DFT results

crystal	case	functional	remark	ΔEa vs Ru self-diffusion, vacancy hop (barrier difference − binding) [eV]
Sb on Ru's site in amorphous Ru50Zr50	mean over sites	DFT (r2SCAN)	this method missed its lab check; a learned potential made the glass; some hops differ from the host atom's; sites were chosen for an easy hop of the host's atom	-0.19